[r²SCAN] tetragonal As2 Ni2 Sc1 in I4/mmm, #139: cell volume per atom = 14.9 A^3/atom
[r²SCAN] rhombohedral Fe2 Mg3 S8 Sn1 in R-3m, #166: cell volume per atom = 20.0 A^3/atom
[DD-r2SCANH with spin-orbit coupling] LiBaP7 in R3m: calculated energy band gap = 2.62 eV
[PBE] cubic F3 Sn1 in Fm-3m, #225: theoretical density = 3.42 g/cm³, formation energy ΔE_cp relative to the most competing phases = -42 meV/atom, cohesive energy (E_coh) = 4.08 eV atom⁻¹
[PBEsol against the same mixture] ZnB2O4 in I-4, compare: mixture: energy above the competing phase assemblage at the GGA-PBEsol level = 31 meV/atom
[r²SCAN] ScIr3H in Pm-3m: bulk modulus B_0 = 261 GPa
[r2SCAN+rVV10] orthorhombic Bi1 Kr1 O2 Tl1 in Cmcm, #63: magnetic moment per atom = 0.00 μ_B/atom
[HSEsol] Cs2HgThI6 in Fm-3m: calculated smallest valence-to-conduction band separation at the same k-point = 2.58 eV, theoretical density = 4.41 g/cm³, formation energy ΔE_cp relative to the most competing phases = 115 meV/atom